DFT results

Q: What does HSE06 on r2SCAN+rVV10 geometries give for a freestanding HfO2 membrane with (112) faces and 5 cation layers, derived from the tetragonal P42/nmc polymorph (orientation given in the axes of a 3.6 × 3.6 × 5.2 Å cell, both faces clean, constrained to its original symmetry) (remark: not checked against measurements)?
A: The energy of the parent bulk crystal relative to the bulk monoclinic (P21/c) phase is 154.7 meV per cation.

Task: estimate the one-shot HSE06 on r2SCAN+rVV10 orbitals and geometries result for a free-standing (001) film of 6 cation layers cut from tetragonal (P42/nmc) ZrO2 (indexed on a 3.6 × 3.6 × 5.2 Å cell, with 1 × (3 O replaced by 2 N) on each face per 26 Å² cell) (remark: not checked against measurements).
Answer: energy of the parent bulk crystal relative to the bulk monoclinic (P21/c) phase 96.6 meV per cation

Task: estimate the r2SCAN+rVV10 result for a freestanding Hf0.5Zr0.5O2 membrane with (100) faces and 8 cation layers, derived from the tetragonal P42/nmc polymorph (orientation given in the axes of a 3.6 × 3.6 × 5.2 Å cell, Hf planes alternating with Zr planes, 3 H2O per surface, in-plane cell area 37 Å²) (remark: not checked against measurements).
Answer: energy of the parent bulk crystal relative to the bulk monoclinic (P21/c) phase 94.5 meV per cation